Computed values

the gas-phase dissociative electron attachment e⁻ + MgH(NEtMe) → MgH⁻ + NEtMe was studied in PBE0-D3(BJ)//ωB97X-D3(BJ) (remark: not checked against measurements), where its thermochemical threshold at 0 K equals 1.98 eV. Within r2SCAN-D4//ωB97X-D3(BJ), the gas-phase dissociative ionization e⁻ + Al(OH2) → Al + H2O⁺ + 2 e⁻ (remark: not checked against measurements; a structure keeps a stray imaginary mode; the neutral has a lower form) is found to have a thermochemical threshold at 0 K of 12.72 eV. F⁺ fragment ion production via e⁻ + SbF₂Br → SbFBr + F⁺ + 2e⁻ in the gas phase was studied in CCSD(T)//ωB97X-D3(BJ) (remark: not checked against measurements), where its thermochemical threshold at 0 K equals 22.14 eV. the gas-phase dissociative electron attachment e⁻ + ZrCl2(NMe2) → ZrCl(NMe2) + Cl⁻ was studied in CCSD(T)//ωB97X-D3(BJ) (remark: not checked against measurements; a ground state's spin is unsure), where its thermochemical threshold at 0 K equals 1.97 eV. Within B2GP-PLYP-D3(BJ)//ωB97X-D3(BJ), O⁺ fragment ion production via e⁻ + MoOBr₄ → MoBr₄ + O⁺ + 2e⁻ in the gas phase (remark: not checked against measurements) is found to have a thermochemical threshold at 0 K of 18.64 eV. Within PBE0-D3(BJ)//ωB97X-D3(BJ), the gas-phase dissociative electron attachment e⁻ + InMe2(CH2SiMe3) → InMe2 + CH2SiMe3⁻ (remark: not checked against measurements) is found to have a thermochemical threshold at 0 K of 1.94 eV. the gas-phase ion-pair formation e⁻ + Pd(allyl)(NH2) → Pd(NH2)⁻ + allyl⁺ + e⁻ was studied in PBE0-D3(BJ)//ωB97X-D3(BJ) (remark: not checked against measurements), where its thermochemical threshold at 0 K equals 9.74 eV. the gas-phase dissociative ionization e⁻ + MeSH → CH2SH + H⁺ + 2 e⁻ (parent molecule: methanethiol) was studied in CCSD(T)//ωB97X-D3(BJ) (remark: not checked against measurements), where its thermochemical threshold at 0 K equals 17.63 eV. Within B2GP-PLYP-D3(BJ)//ωB97X-D3(BJ), the electron-attachment-induced fragmentation of vapor-phase SiF₂ClI into SiF₂I⁻ and neutral Cl (remark: not checked against measurements) is found to have a thermochemical threshold at 0 K of 1.90 eV. Within B2GP-PLYP-D3(BJ)//ωB97X-D3(BJ), the gas-phase dissociative ionization e⁻ + SnH2Cl → SnHCl⁺ (rearranged) + H + 2 e⁻ (remark: not checked against measurements) is found to have a thermochemical threshold at 0 K of 9.94 eV. Within PBE0-D3(BJ)//ωB97X-D3(BJ), the gas-phase dissociative electron attachment e⁻ + SnClBr3 → SnClBr2⁻ + Br (remark: not checked against measurements) is found to have a thermochemical threshold at 0 K of -1.01 eV. the electron-attachment-induced fragmentation of vapor-phase PtF₃ into PtF₂⁻ and neutral F was studied in CCSD(T)//ωB97X-D3(BJ) (remark: not checked against measurements), where its thermochemical threshold at 0 K equals -1.04 eV. Within r2SCAN-D4//ωB97X-D3(BJ), ion-pair production in the gas phase (e + PdO(OH) → PdO⁺ + OH⁻ + e) (remark: not checked against measurements) is found to have a thermochemical threshold at 0 K of 10.28 eV. the reaction OsF₆(g) + e⁻ → OsF₅⁺(g) + F⁻(g) + e⁻ was studied in r2SCAN-D4//ωB97X-D3(BJ) (remark: not checked against measurements), where its thermochemical threshold at 0 K equals 11.40 eV. Within PBE0-D3(BJ)//ωB97X-D3(BJ), the reaction SeH(NH₂)(g) + e⁻ → Se(NH₂)⁺(g) + H⁻(g) + e⁻ (remark: not checked against measurements) is found to have a thermochemical threshold at 0 K of 10.71 eV. Within B2GP-PLYP-D3(BJ)//ωB97X-D3(BJ), the gas-phase ion-pair formation e⁻ + HfCpBr2 → HfBr2⁺ + Cp⁻ + e⁻ (remark: not checked against measurements) is found to have a thermochemical threshold at 0 K of 10.33 eV. Within ωB97M-V//ωB97X-D3(BJ), the gas-phase electron-impact dissociative ionization e + Ru(CO)₂(PH₃) → Ru(CO)₂⁺ + PH₃ + 2e (remark: not checked against measurements; unsure, as CCSD(T) disagrees) is found to have a thermochemical threshold at 0 K of 8.55 eV. Within ωB97M-V//ωB97X-D3(BJ), HfF₂(NH₂)⁺ formation from gas-phase HfF₃(NH₂) (e⁻ + HfF₃(NH₂) → HfF₂(NH₂)⁺ + F + 2e⁻) (remark: not checked against measurements) is found to have a thermochemical threshold at 0 K of 14.07 eV. the gas-phase dissociative ionization e⁻ + GaMe2(OH2) → GaMe(OH2)⁺ + CH3 + 2 e⁻ was studied in PBE0-D3(BJ)//ωB97X-D3(BJ) (remark: not checked against measurements), where its thermochemical threshold at 0 K equals 8.40 eV. Within ωB97M-V//ωB97X-D3(BJ), the gas-phase dissociative ionization e⁻ + GeF4(SMe2) → GeF3(SMe2) + F⁺ + 2 e⁻ (remark: not checked against measurements) is found to have a thermochemical threshold at 0 K of 22.43 eV. Within CCSD(T)//ωB97X-D3(BJ), the gas-phase dissociative ionization e⁻ + OsH3 → OsH2⁺ + H + 2 e⁻ (remark: not checked against measurements) is found to have a thermochemical threshold at 0 K of 11.29 eV. Within r2SCAN-D4//ωB97X-D3(BJ), CrO₂(OH)⁻ formation through loss of neutral OH in DEA to gaseous CrO₂(OH)₂ (remark: not checked against measurements; the double hybrid and the other functionals disagree) is found to have a thermochemical threshold at 0 K of 1.50 eV. the gas-phase ion-pair formation e⁻ + MoCpMe(CO) → MoCp(CO)⁺ + CH3⁻ + e⁻ was studied in PBE0-D3(BJ)//ωB97X-D3(BJ) (remark: not checked against measurements; a ground state's spin is unsure), where its thermochemical threshold at 0 K equals 8.87 eV. Within ωB97M-V//ωB97X-D3(BJ), the gas-phase dissociative electron attachment e⁻ + B2Cl4 → BCl2BCl⁻ + Cl (parent molecule: diboron tetrachloride) (remark: not checked against measurements; a ground state's spin is unsure) is found to have a thermochemical threshold at 0 K of 3.25 eV. Within B2GP-PLYP-D3(BJ)//ωB97X-D3(BJ), the gas-phase dissociative ionization e⁻ + TiCl3(NHMe) → TiCl2(NHMe) + Cl⁺ + 2 e⁻ (remark: not checked against measurements) is found to have a thermochemical threshold at 0 K of 17.14 eV. Within B2GP-PLYP-D3(BJ)//ωB97X-D3(BJ), the gas-phase dissociative electron attachment e⁻ + InCpCl2 → InCl2 + Cp⁻ (remark: not checked against measurements) is found to have a thermochemical threshold at 0 K of 0.47 eV. the neutral H loss channel in DEA to gaseous BH(NH₃) leaving B(NH₃)⁻ as a loosely bound complex was studied in ωB97M-V//ωB97X-D3(BJ) (remark: not checked against measurements; a ground state's spin is unsure), where its thermochemical threshold at 0 K equals -0.08 eV. the reaction BBrI(g) + e⁻ → BI⁺(g) + Br⁻(g) + e⁻ was studied in B2GP-PLYP-D3(BJ)//ωB97X-D3(BJ) (remark: not checked against measurements), where its thermochemical threshold at 0 K equals 8.83 eV. O⁺ fragment ion production via e⁻ + SeOF₂ → SeF₂ + O⁺ + 2e⁻ in the gas phase was studied in CCSD(T)//ωB97X-D3(BJ) (remark: not checked against measurements), where its thermochemical threshold at 0 K equals 18.04 eV. Within CCSD(T)//ωB97X-D3(BJ), the gas-phase DEA channel Bi(SiH₃)₃ + e⁻ → Bi(SiH₃)₂ + SiH₃⁻ (remark: not checked against measurements) is found to have a thermochemical threshold at 0 K of 0.83 eV. Within r2SCAN-D4//ωB97X-D3(BJ), the reaction TaF₄(NCO)(g) + e⁻ → TaF₃(NCO)⁺(g) + F⁻(g) + e⁻ (remark: not checked against measurements) is found to have a thermochemical threshold at 0 K of 9.83 eV. Within B2GP-PLYP-D3(BJ)//ωB97X-D3(BJ), the gas-phase dissociative electron attachment e⁻ + AsH2Br → AsHBr⁻ + H (remark: not checked against measurements) is found to have a thermochemical threshold at 0 K of 1.30 eV.